First-principles data

## clean Ru(0001) vs. AlN(0001) with 75% of the surface Al atoms terminated by NH2 and 25% by NH3, initial uptake of bis(cyclopentadienyl)ruthenium with no inhibitor, precursor gas at 10 Pa
transition-state theory on rev-vdW-DF2//r²SCAN+rVV10 (no better than guessing on published processes) results
remark: this method missed its lab check on sticking probabilities; first steps on ideal surfaces, not a film's selectivity; this approach missed its lab check on selectivity; uptake on Ru(0001) may be too high
lg of the substrate-to-substrate uptake rate ratio, Ru(0001) divided by AlN, T = 150 °C: 39.5
lg of the substrate-to-substrate uptake rate ratio, Ru(0001) divided by AlN, T = 250 °C: 32.6
lg of the substrate-to-substrate uptake rate ratio, Ru(0001) divided by AlN, T = 350 °C: 27.9